With transition-state theory on optB88-vdW//r2SCAN+rVV10, we obtain for the reaction RuCpEt(CO)2 → Ru(C5H5)(CO)2* + Et* (RuCpEt(CO)2 = dicarbonyl(cyclopentadienyl)(ethyl)ruthenium) at a full inhibitor layer of acetic acid (bound by AcOH → C2H3O2* + ½ H2; 5.6 per nm²), less one molecule per cell, on bare TiN(100) (1.78 nm² cell, gas at 10 Pa) (remark: not checked against measurements; the product can fall back, so it assumes a further step that takes 1 s; with estimated vibrations) a log10(net TOF / s⁻¹) at 150 °C, without competing reactions of -10.8, a log10(net TOF / s⁻¹) at 250 °C, without competing reactions of -10.6 and a log10(net TOF / s⁻¹) at 350 °C, without competing reactions of -11.3.

Calculations on HfCl4 adsorbed on a full inhibitor layer of phenylphosphonic acid (bound by PhPO3H2 + OH* → PC6H5O3* + H* + H2O; 3.3 per nm²), less one molecule per cell, on amorphous HfO2 surface with an OH density of 6.7 nm⁻² (10 Pa gas pressure, 1.19 nm² cell) with transition-state theory on ωB97M-V//r2SCAN+rVV10 (remark: not checked against measurements; one patch of a glass that a learned potential made; with estimated vibrations) yield a log10(equilibrium coverage) of the molecularly adsorbed species at 250 °C, as a fraction of sites and with reactions neglected of 0.0.

Calculations on the reaction C10H23Si* + H2 → C10H24Si + H* at a full inhibitor layer of (dimethylamino)dimethyl(octyl)silane (bound by SiMe2(nOct)(NMe2) + H* → SiC10H23* + C2H7N; 0.7 per nm²) on methylated amorphous SiO2 (a model of SiOCH), with 2.8 Si-CH3 and 1.4 OH per nm² (1.45 nm² cell) with r2SCAN+rVV10 (remark: crowded by its periodic images; one patch of a glass that a learned potential made; the slab may have a lower form) yield an atoms-in-molecules (AIM) charge of the reacting O atom at the transition state of -1.55 e and an atoms-in-molecules (AIM) charge of the reacting Si atom at the transition state of 2.94 e.

With r2SCAN+rVV10, we obtain for the reaction MoF6 → MoF5* + F* at a full inhibitor layer of (dimethylamino)trimethylsilane (bound by SiMe3(NMe2) → SiC5H14N* + ½ H2; 2.0 per nm²) on pristine W(110) (1.48 nm² surface unit cell) (remark: not checked against measurements; an unconfirmed saddle; the inhibitors move aside, over an unknown barrier) a ΔETS (vs. separated reactants) of -3.72 eV and an ETS(inhibited) − ETS(uninhibited), each at its best site of -0.48 eV.

With r2SCAN+rVV10, we obtain for the reaction Ru(tmm)(CO)3 → C7H5O3Ru* + H* (by C-H scission; Ru(tmm)(CO)3 = tricarbonyl(trimethylenemethane)ruthenium) at a full inhibitor layer of p-toluidine (bound by toluidine → C7H8N* + ½ H2; 1.9 per nm²) on pristine Ru(0001) (1.57 nm² surface unit cell) (remark: not checked against measurements; no path to this product was searched; the inhibitors move aside, over an unknown barrier) a reaction energy from the separated reactants to the adsorbed products of -2.06 eV.